First-principles data

* GaN/a-Sc<sub>0.5</sub>Si<sub>0.5</sub>O<sub>1.27</sub>N<sub>0.32</sub> interface: r2SCAN with hybrid band edges (remark: a learned potential made the glass; this method failed a lab check: barrier for electrons) conduction-band offset ΔE<sub>c</sub> (Sc<sub>0.5</sub>Si<sub>0.5</sub>O<sub>1.27</sub>N<sub>0.32</sub> relative to GaN) 2.401 eV
* Imm2 Cu2SnTe3(010) on P42/mmc PtS(100): r2SCAN+rVV10 with HSE06 band edges (remark: this method failed a lab check: a barrier's change between two metals on one substrate) n-type barrier height 1.21 eV, p-type barrier height 0.36 eV
* rhombohedral ZnPdF<sub>6</sub> (0001) contacted by orthorhombic Hf<sub>3</sub>AlN (010): r2SCAN+rVV10 with HSE06 band edges (remark: this method failed a lab check: a barrier's change between two metals on one substrate) n-type barrier height 0.29 eV, p-type barrier height 3.62 eV
* Cr (110)/Li<sub>2</sub>O (111) stack: r2SCAN+rVV10 with HSE06 band edges n-type barrier height 5.08 eV
* Sb/CdZnTe<sub>2</sub> (110): r2SCAN with HSE06 band edges (remark: this method failed a lab check: a barrier's change between two contacts on one III–V crystal; this method failed a lab check: a barrier's change between two nitrides or other such compounds on Si or Ge) n-type barrier height 0.91 eV, p-type barrier height 0.57 eV
* ScPt on Si(001): r2SCAN with HSE06 band edges (remark: this method failed its lab check) n-type barrier height 0.28 eV, p-type barrier height 0.83 eV
* B impurity on the Si site at the Al(001)/Si(001) interface, 1.69·10¹⁴ at./cm²: DFT (r2SCAN) (remark: a lone dopant may differ; an idealized interface; this method failed its lab check) n-type SBH 0.69 eV, hole Schottky barrier height 0.09 eV
* VN on AlN(0001): r2SCAN with HSE06 band edges (remark: this method failed its lab check) n-type barrier height 1.94 eV, p-type barrier height 3.67 eV
* Au (111)/1L-MoSe<sub>2</sub> junction: r2SCAN+rVV10 with HSE06 band edges (remark: this method failed a lab check: a barrier's change between two contacts, against spectra) n-type barrier height 0.737 eV, p-type barrier height 1.068 eV
* VIr/AlN (0001): r2SCAN with HSE06 band edges (remark: this method failed its lab check) n-type barrier height 3.27 eV, p-type barrier height 2.34 eV
* orthorhombic Ca<sub>2</sub>Ge (001) contacted by orthorhombic V<sub>2</sub>B<sub>3</sub> (111): r2SCAN+rVV10 with HSE06 band edges (remark: this method failed a lab check: a barrier's change between two metals on one substrate) n-type barrier height 0.71 eV, p-type barrier height -0.01 eV
* rhombohedral B (10-11) contacted by hexagonal Hf<sub>2</sub>S (0001): r2SCAN+rVV10 with HSE06 band edges (remark: this method failed a lab check: a barrier's change between two metals on one substrate) n-type barrier height 1.04 eV, p-type barrier height 1.02 eV